Formula	Space group	Case	Theory	Remark	Result	experiment
GaInSSe	C2/m	P_S, 1/6 substitution	DD-RSH-CAM	-	calculated maximum bandgap in the neighbourhood of the Fermi energy 1.344 eV; calculated HOMO-LUMO gap 0.000 eV	-
Ag2GaAlO4	I-4	Zn substituting for Ga, 1 in 4	HSE06	-	calculated maximum bandgap in the neighbourhood of the Fermi energy 1.554 eV; calculated HOMO-LUMO gap 0.000 eV; net spin magnetic moment per cell 1 Bohr magnetons; largest local magnetic moment (spin contribution) 0.116 Bohr magnetons	-
InZnGeN3	P21	Zn_Ge (q = 0), 36-site supercell	RS-DDH	doubtful: the moment doesn't fit the electron count, so bands are partly filled on this k-mesh	calculated maximum bandgap in the neighbourhood of the Fermi energy 0.936 eV; calculated HOMO-LUMO gap 0.000 eV; net spin magnetic moment per cell 1.5 Bohr magnetons; largest local magnetic moment (spin contribution) 0.462 Bohr magnetons	-
Zn2SeTe	R3m	neutral Te-on-Zn antisite (next to 1 Se and 3 Te), 28-atom cell	HSE06	-	calculated maximum bandgap in the neighbourhood of the Fermi energy 1.163 eV; calculated HOMO-LUMO gap 1.163 eV	undoped ZnSe0.5Te0.5 (alloy, F-43m): band gap 2.3 eV